{"formula": "low-density amorphous InGaZnO4 (5.24 g/cm³)", "case": "O atom (neighbours Ga at 1.87 Å (which has 4 O), Ga at 1.88 Å (5 O), In at 2.22 Å (6 O), Zn at 2.37 Å (4 O)), defect-free, quenched sample 6, 1 eV broadening, energy scale calibrated to ZnO's measured peak", "xc": "LAK with a full core hole on r2SCAN geometries", "remark": "such values missed their lab check; a learned potential made the glass", "X-ray absorption onset E_onset at the O K edge (0.25 Mb criterion) [eV]": 532.45, "O K-edge XAS centroid (528–548 eV) [eV]": 538.42, "O K-edge XAS peak position (1st of 2 peaks) [eV]": 534.2, "position of the 2nd of 2 oxygen K-edge absorption peaks [eV]": 537.9}
{"formula": "amorphous Ga-Zn oxide (Ga:Zn = 2:1)", "case": "O atom (neighbours Ga at 1.80 Å (which has 4 O), Zn at 1.91 Å (4 O), Ga at 1.99 Å (5 O)), defect-free, quenched sample 3, 1 eV broadening, energy scale calibrated to ZnO's measured peak", "xc": "LAK with a full core hole on r2SCAN geometries", "remark": "such values missed their lab check; a learned potential made the glass", "X-ray absorption onset E_onset at the O K edge (0.25 Mb criterion) [eV]": 531.89, "O K-edge XAS centroid (528–548 eV) [eV]": 538.89, "O K-edge XAS peak position (1st of 4 peaks) [eV]": 534.1, "position of the 2nd of 4 oxygen K-edge absorption peaks [eV]": 536.4, "hν at O K-edge XAS peak 3 of 4 [eV]": 539.6, "4th peak energy in O K-XANES (of 4 peaks) [eV]": 543.8}
{"formula": "amorphous In-Ga-Zn oxide (In:Ga:Zn = 1:3:6)", "case": "O atom (neighbours Zn at 1.89 Å (which has 3 O), Zn at 1.99 Å (5 O), Zn at 2.00 Å (4 O), In at 2.23 Å (5 O)), defect-free, quenched sample 5, 1 eV broadening, energy scale calibrated to ZnO's measured peak", "xc": "LAK with a full core hole on r2SCAN geometries", "remark": "such values missed their lab check; a learned potential made the glass", "X-ray absorption onset E_onset at the O K edge (0.25 Mb criterion) [eV]": 531.76, "O K-edge XAS centroid (528–548 eV) [eV]": 538.44, "O K-edge XAS peak position (1st of 3 peaks) [eV]": 532.8, "position of the 2nd of 3 oxygen K-edge absorption peaks [eV]": 535.5, "hν at O K-edge XAS peak 3 of 3 [eV]": 538.6}
{"formula": "Ga-Zn-O in the amorphous phase (Ga:Zn at. ratio 5:1)", "case": "O atom (neighbours Ga at 1.83 Å (which has 4 O), Ga at 1.93 Å (4 O), Ga at 2.13 Å (5 O), Zn at 2.24 Å (4 O)), defect-free, quenched sample 1, 1 eV broadening, energy scale calibrated to ZnO's measured peak", "xc": "r2SCAN with a full core hole", "remark": "such values missed their lab check; a learned potential made the glass", "X-ray absorption onset E_onset at the O K edge (0.25 Mb criterion) [eV]": 532.88, "O K-edge XAS centroid (528–548 eV) [eV]": 538.76, "O K-edge XAS peak position (1st of 3 peaks) [eV]": 534.7, "position of the 2nd of 3 oxygen K-edge absorption peaks [eV]": 538.3, "hν at O K-edge XAS peak 3 of 3 [eV]": 544.4}